Calculations on the etch step (*O)2(*S)SiF + H(g) → (*O)2SiHF + *S• (H• breaking the Si-S back bond, from the Si side; S in place of one of the site's O neighbours) on α-cristobalite SiO2(101) with 4.9 single silanols per nm² (1.63 nm² cell) with r²SCAN+rVV10 yield a length of the newly formed Si–H bond in the product of 1.49 Å.